[DD-RSH-CAM] rhombohedral MoS₂, hydrogen replacing sulfur (H_S), on the 3a site with 3 Mo neighbours at a mean 2.40 Å (remark: this method missed its lab check on levels): classical barrier for electron capture by multiphonon emission at a center of charge 0 = 1.20 eV
[ωB97X-D3(BJ)] gas-phase abstraction Mo(PhMe)2 + H → Mo(cyclo[C(CH2)CHCHCHCHCH])(PhMe) + H2: S(products) − S(reactants) at 298 K and 1 bar = 34.9 J/(mol K), zero-point vibrational energy contribution to the heat of reaction = -6.5 kJ/mol
[HSE06 on r²SCAN geometries] amorphous InZnO_x (In/Zn = 1/2), O atom (bonded to 1 In and 3 Zn; 3.12 Å from the defect) at an O vacancy holding two H (charge 0; as two H on metals; the missing O was bonded to 2 In and 1 Zn; nearest metals Zn at 1.8 Å, In at 1.9 Å, In at 2.4 Å, In at 3.1 Å and Zn at 3.6 Å) (remark: such values missed their lab check; a learned potential made the glass): ¹⁷O quadrupole coupling C_Q (eQV_zz/h) = -2.20 MHz
[transition-state theory on HSE06-D3(BJ)//r²SCAN+rVV10] otherwise clean InN(101̄0) surface, reaction H2(g) + C2H5* → H* + C2H6(g) (exchange with a surface group; the molecule's H atom bonds to the surface group's C atom, and the rest of the molecule stays on the surface) at a surface In atom, a neighbouring N bears H, 1.61 nm² cell (remark: not checked against measurements): base-10 logarithm of the per-site rate (s⁻¹, per free site) of barrier crossing from the gas at 1 Torr and 400 °C = -3.6, base-10 logarithm of the per-site rate (s⁻¹, per free site) of barrier crossing from the gas at 1 Torr and 550 °C = -2.3, base-10 logarithm of the per-site rate (s⁻¹, per free site) of barrier crossing from the gas at 1 Torr and 700 °C = -1.3
[DFT (PBEsol)] SiO₂(101) (α-cristobalite, 4.9 single silanols/nm²), band of the O-H stretch of hydrogen-bonded OH bonded to Si (the lower in wavenumber of 2 such; one mode per cell) at the reacting site before the step Zr-O-H* + HfCl4 → Zr-O-HfCl3* + HCl (earlier: ZrCl4 binds at O-H and loses Cl as HCl, then H2O replaces the grafted group's Cl with OH, releasing HCl (three times)), 1.6 nm² cell (remark: such values missed their lab check in r2SCAN+rVV10): harmonic vibrational frequency = 3055 1/cm
[DFT (r2SCAN)] C on O's site with added F near the interface of amorphous HfO2 on amorphous InGaZnO4, 0.9 Å into the amorphous InGaZnO4 from interface 1 (remark: one site in one model; includes a wider rearrangement of the stack; its depth differs with its charge; an unsure charge correction; not checked against measurements): DFT reaction energy of passivation against F₂ molecules, E_F at mid-gap in amorphous InGaZnO₄ (negative values exothermic) = -4.44 eV, passivation reaction energy at the midgap Fermi level of amorphous InGaZnO₄, HF consumed and 1/2 H₂ formed (negative if exothermic) = -1.62 eV
[PBEsol on HSE06 geometries] cubic Y₂O₃ (Ia3̄), defect pair of a missing yttrium atom and nitrogen replacing oxygen (v_Y–N_O), charge -3, spin 1/2, on the Y site with 6 O at a mean 2.28 Å, about C1 symmetry, nucleus: Y with 1 N at 2.23 Å and 5 O at 2.23 to 2.43 Å, 2.23 Å from the atom with the most spin: net unpaired spin inside the atomic Voronoi polyhedron = 0.001 electrons
[TASK on r²SCAN geometries] Cl-substituted CdTe (F-43m, 6.25% Cl occupancy on the Te site, 9.0×10²⁰ cm⁻³), periodic array of neutral dopants, at the undoped r2SCAN+rVV10 lattice, no spin-orbit coupling (remark: not checked against measurements): E_F − E_C (rigid-band approximation, undoped host at the same electron concentration) = 1.025 eV, N(E_F) of the undoped host with rigid bands filled to the same electron concentration = 5.3e+21 per eV per cm³